- AlB2-type MgB2: RPA@r2SCAN energy of formation -0.18 eV/atom; vs experimental value: formation enthalpy = -13.3 kcal/mol (298 K)
- CuAl2-type Mo2B: PET-OMAD-S (machine-learned potential) energy of formation -0.35 eV/atom; vs experimental value: formation enthalpy = -106.8 kJ/mol (tetragonal)